compound; symmetry; case; functional; result; observed
TaMn4Ru; F-43m; -; rVV10; mean atomic volume 13 Å³ per atom; -
rhombohedral Sn₃Ge₂CPb₂; R3m, No. 160; -; r2SCAN meta-GGA; computed band gap Eg 0.0 eV; -
WC-type NbN; P6̄m2, No. 187; -; rMS-RPBEl; heat of formation -1.0 eV per atom; NbN (ε, hexagonal, P63/mmc): formation enthalpy -234 kJ/mol
tetragonal AlCu₂BaS₄; I4̄2m, No. 121; -; optB88-vdW; average DOS within approximately ±0.2 eV of the Fermi level 0.481 states/eV per atom; -
Ag3WO3F3; R3; -; HSE06 hybrid DFT; average electron effective mass 0.64 m₀; -
ZnTe; -; -; r2SCAN meta-GGA; "lattice thermal conductivity (κxx + κyy + κzz)/3 at 300 K 20.39 W/mK; average κL at 300 K (isotopically pure) 21.37 W/mK"; thermal conductivity 0.18 W/(cm K) (300 K, lattice part)
cubic AlN; F4̄3m, No. 216; -2% uniaxial deformation along [110]; r2SCAN meta-GGA; "total energy per atom referenced to zero strain 4.642 meV atom⁻¹; σ_uniaxial (tensile > 0) -7.231 GPa"; -
YPt5Te; P4/mmm; -; vdW-DF3-opt2; computed band gap Eg 0.0 eV; -